Computed values

Cu2Sn3Pb (No. 224) by PBEsol -> ΔHf 0.06 eV per atom
Hg2CdTe3 (No. 139) by SevenNet-0 (machine-learned potential) -> ΔHf -0.13 eV per atom